Calculated properties

| Formula | Case | Theory | Remark | Result |
|---|---|---|---|---|
| gaseous As(NH2)(NHtBu) | name: amido(tert-butylamido)arsenic | ωB97M-V//ωB97X-D3(BJ) | not checked against measurements | adiabatic IP 5.89 eV |
| gaseous BCl2(NEt2) | name: dichloro(diethylamino)borane | CCSD(T)//ωB97X-D3(BJ) | not checked against measurements | adiabatic IP 9.00 eV |
| gaseous SeCl(NEt2) | name: chloro(diethylamido)selenium | B2GP-PLYP-D3(BJ)//ωB97X-D3(BJ) | not checked against measurements; the ion is at best metastable | adiabatic IP 7.92 eV |
| gaseous Mo(CO)5(SMe2) | name: pentacarbonyl(dimethyl sulfide)molybdenum | ωB97M-V//ωB97X-D3(BJ) | not checked against measurements; far from the other functionals | adiabatic IP 7.12 eV |
| gaseous Sn(allyl)Cl3 | name: (allyl)trichlorotin | ωB97M-V//ωB97X-D3(BJ) | not checked against measurements | adiabatic IP 9.03 eV |
| gaseous Se(tBu)2 | name: bis(tert-butyl)selenium | PBE0-D3(BJ)//ωB97X-D3(BJ) | not checked against measurements | adiabatic IP 7.53 eV |
| gaseous [ZnCl2]2 | name: zinc dichloride dimer | PBE0-D3(BJ)//ωB97X-D3(BJ) | not checked against measurements; this method's vertical and adiabatic electronic energies are in an impossible order, so at least one is poor | adiabatic IP 10.80 eV |
| gaseous TiCl3(py) | name: trichloro(pyridine)titanium | ωB97M-V//ωB97X-D3(BJ) | not checked against measurements | adiabatic IP 7.14 eV |
| gaseous Ni(dmae)2 | name: bis(2-dimethylaminoethoxo)nickel | B2GP-PLYP-D3(BJ)//ωB97X-D3(BJ) | not checked against measurements | adiabatic IP 6.31 eV; EA_adiab 0.46 eV; negative-ion vertical detachment energy 0.98 eV |
| gaseous TaF4(NiPr2) | name: (diisopropylamido)tetrafluorotantalum | B2GP-PLYP-D3(BJ)//ωB97X-D3(BJ) | not checked against measurements; the ion is at best metastable | adiabatic IP 8.50 eV |
| gaseous B(NH2)(NHtBu)2 | name: aminobis(tert-butylamino)borane | ωB97M-V//ωB97X-D3(BJ) | not checked against measurements | adiabatic IP 7.73 eV |
| gaseous Ga(NH2)(NHtBu)2 | name: amidobis(tert-butylamido)gallium | ωB97M-V//ωB97X-D3(BJ) | not checked against measurements | adiabatic IP 7.60 eV |
| gaseous Fe(acac)3 | name: tris(acetylacetonato)iron | B2GP-PLYP-D3(BJ)//ωB97X-D3(BJ) | not checked against measurements; a ground state's spin is unsure | adiabatic IP 7.45 eV |
| gaseous CuF(hfac) | name: fluoro(hexafluoroacetylacetonato)copper | r2SCAN-D4//ωB97X-D3(BJ) | not checked against measurements; a ground state's spin is unsure | adiabatic IP 10.01 eV |
| gaseous TiH(iPr)2 | name: hydridodiisopropyltitanium | ωB97M-V//ωB97X-D3(BJ) | not checked against measurements | adiabatic IP 5.70 eV |
| gaseous CoO(OH)2 | name: dihydroxooxocobalt | r2SCAN-D4//ωB97X-D3(BJ) | not checked against measurements; this method's vertical and adiabatic electronic energies are in an impossible order, so at least one is poor | adiabatic ionization potential with rearrangement of the cation 10.74 eV |
| gaseous CrCp(NO) | name: (cyclopentadienyl)(nitrosyl)chromium | ωB97M-V//ωB97X-D3(BJ) | not checked against measurements; a ground state's spin is unsure | adiabatic IP 7.05 eV |
| gaseous Cu(acac)(C2Me2) | name: (acetylacetonato)(2-butyne)copper | PBE0-D3(BJ)//ωB97X-D3(BJ) | not checked against measurements; the double hybrid and the other functionals disagree | adiabatic IP 7.06 eV |